{"formula": "amorphous InGaZnO4 cooled from the melt at 270 K/ps", "case": "O atom (bonded to 1 Ga and 2 Zn at 1.79 to 1.95 Å), melt-quench model no. 7, without defects", "xc": "LAK on r²SCAN geometries", "remark": "such values missed their lab check; a learned potential made the glass", "electric quadrupole coupling constant C_Q of the O-17 nucleus [MHz]": 4.78}
{"formula": "amorphous SiO2 surface at a coverage of 4.1 OH per nm²", "case": "Cl atom (in Cl3Hf; bonded to Hf; one of 3 alike) of the adsorbed product of the step O-H* + HfCl4 → O-HfCl3* + HCl, coverage 0.69 × 10¹⁴ cm⁻²", "xc": "HSE06 ΔSCF on r²SCAN+rVV10 geometries", "remark": "not checked against measurements; one small patch, and a learned potential made the glass; the surface is metastable, as it has a lower form; the product may have lower forms", "chemical shift ΔE_b of the chlorine 2p3/2 binding energy relative to chlorine bonded to hafnium in HfCl4 vapour [eV]": -1.21}
{"formula": "WCl6 adsorbed on bare Ru(0001)", "case": "coverage 0.99 per nm², intact", "xc": "r²SCAN+rVV10", "remark": "at best metastable, as a reacted form is lower in r2SCAN+rVV10", "deformation energy of the surface [eV]": 0.12, "deformation energy of the adsorbate [eV]": 1.98, "interaction energy between the deformed adsorbate and the deformed surface [eV]": -6.09, "nonlocal dispersion contribution to the adsorption energy [eV]": -0.97}
{"formula": "the reaction BH3* → BH2* + H* on Mo(110) precovered with 7.1 F per nm²", "case": "1.12 nm² cell", "xc": "rev-vdW-DF2", "remark": "this method missed its lab check on clean surfaces' barriers; the layer rearranges into a higher form than its reference, and a lower one may exist", "E_a from the adsorbed reactant [eV]": 0.30, "reverse activation barrier from the separately adsorbed products [eV]": 0.40, "ΔE_a,app (covered − clean), with gas-phase reference states [eV]": 0.53}
{"formula": "a-HfO2 with a surface OH coverage of 6.7 per nm²", "case": "reaction O-H* + ZrCl4 → O-ZrCl3* + HCl, supercell area of 1.19 nm²", "xc": "rev-vdW-DF2//r²SCAN+rVV10", "remark": "r2SCAN+rVV10 missed its lab check on barriers; includes a surface proton's move; one patch of a glass that a learned potential made", "ΔE‡ (from the adsorbed state) [eV]": 0.93}
{"formula": "silicon", "case": "interstitial sodium, net charge +1 e", "xc": "r²SCAN", "diagonal element of the isotropic on-site force-constant matrix of Na [eV/Å²]": 8.9}
{"formula": "gaseous SnH3(OMe)", "case": "name: trihydrido(methoxo)tin", "xc": "ωB97X-D3(BJ)", "shortest distance from the central tin atom to a ligand hydrogen atom [angstrom]": 1.693, "longest Sn–H distance from the central atom to a ligand [angstrom]": 1.704, "r(Sn-O) [angstrom]": 1.964, "H-Sn-H bond angle (min.) [degrees]": 111, "largest H–Sn–H bond angle [degrees]": 113, "smallest angle between Sn–H and Sn–O bonds at the same Sn atom [degrees]": 104}
{"formula": "Y-for-Si substitution in the Mo(110)/a-SiO2/Mo(110) stack (excess O: 1.8 nm⁻²)", "case": "in a-SiO2, 3.9 Å from the outermost atomic plane of the electrode at interface 1, coordinated by 4 O, 8.9×10¹³ cm⁻²", "xc": "r²SCAN", "remark": "one site in one model; the defect moves or rebonds away from this site", "Bader electrons gained by the electrode from the defect": -0.42, "shortest bond distance from the Y atom, to a neighboring O [angstrom]": 2.09, "QTAIM atomic charge of Y [e]": 2.27}